Crystal	Case	Functional	Nearest nonbonded approach of adsorbate C to surface O [angstrom]	Largest Δd(C-F) on adsorption [angstrom]
CF3 adsorbed on hydroxylated α-Al2O3(0001), with 15.3 bridging OH per nm²	coverage 0.73 per nm², intact	r²SCAN+rVV10	2.66	0.013